Computed values

Nb3Rh (P4/mmm), Ti substituting for Nb (next to 8 Nb), 1 in 24 by DFT-HSE06 => density of states within about 0.4 eV of the Fermi level 0.672 states/eV per atom
SrIr2GaSn (Cmme, #67), substitutional Sb on the Sn site, 1 out of 6 by N12 => density of states within about 0.4 eV of the Fermi level 0.455 states/eV per atom
Pd6Se7Cl (P21/m), middle pair by HISS => density of states within about 0.4 eV of the Fermi level 0.290 states/eV per atom
RhMn3Te8 (R-3m, #166) by DFT (LDA) => density of states within about 0.4 eV of the Fermi level 0.661 states/eV per atom, spin polarisation near the Fermi level -17.21 %, largest spin moment on one atom 2.908 μB
Pd2B (Pnnm, #58), substitutional Ge on the Pd site, 1 out of 16 by DFT-HSE06 => density of states within about 0.4 eV of the Fermi level 0.202 states/eV per atom
Mn3PtN (P-4m2), neutral Pt-on-Mn antisite (site 2 of 2), 40-atom cell by r2SCAN+rVV10 => density of states within about 0.4 eV of the Fermi level 0.397 states/eV per atom, spin polarisation near the Fermi level -1.42 %, net spin moment of the cell 4.353 μB, largest spin moment on one atom 3.442 μB
B2 TiRu (Pm-3m, #221) by r2SCAN-L => density of states within about 0.4 eV of the Fermi level 0.285 states/eV per atom
V16CdIr15 (I4/mmm, #139) by r2SCAN+SOC => density of states within about 0.4 eV of the Fermi level 0.907 states/eV per atom
Ti2Zr2MoC5 (R3m, #160), neutral C monovacancy (site 3 of 5), 40-site supercell by DFT-HSE06 => density of states within about 0.4 eV of the Fermi level 0.204 states/eV per atom
2H-niobium disulphide by DFT-HSE06 => density of states within about 0.4 eV of the Fermi level 0.611 states/eV per atom
Y5TeSe5 (P-1, #2), neutral Y monovacancy (site 2 of 3), 33-site supercell by DFT-HSE06 => density of states within about 0.4 eV of the Fermi level 0.263 states/eV per atom
Mg3WN3 (Cmcm, #63) by vdW-DF-cx => density of states within about 0.4 eV of the Fermi level 0.060 states/eV per atom
Nb2CP MAX phase, substitutional As on the P site, doped with 12.5% arsenic by DFT-PBEsol => density of states within about 0.4 eV of the Fermi level 0.340 states/eV per atom
Sc4BiAsSe2 (P2/m, #10), substitutional P on the Se site (site 2 of 2), 1 out of 8 by DFT-PBEsol => density of states within about 0.4 eV of the Fermi level 0.416 states/eV per atom
tungsten(IV) oxide (Fddd, #70) by SOGGA11 => density of states within about 0.4 eV of the Fermi level 0.299 states/eV per atom
Ba2Pt8As (Cm, #8) by mBEEF => density of states within about 0.4 eV of the Fermi level 0.494 states/eV per atom